CaIn2Ni4 [I4/mcm, no. 140] by r²SCAN => 3d-projected local density of states at the Fermi level per eV per calcium atom 0.22, 3d-projected local density of states at the Fermi level per eV per nickel atom 0.77, 5s-projected local density of states at the Fermi level per eV per indium atom 0.058, 5p-projected local density of states at the Fermi level per eV per indium atom 0.53
Sr2FeAlO6 [P4/mmm] by HSE => maximum magnitude of the atomic-sphere moment μ(Fe) 3.13 μ_B, maximum magnitude of the atomic-sphere moment μ(O) 0.19 μ_B
AlCo2Si [P4/mmm, no. 123] by r²SCAN => logarithmic volume derivative of the magnetic moment 1.02, bulk modulus B 212 GPa
C16H12N2O6Zn [P-1, no. 2] by r2SCAN+rVV10 => C44 3.4 GPa, C55 6.9 GPa, C66 7.1 GPa, C14 -0.3 GPa, C15 1.5 GPa, C16 0.1 GPa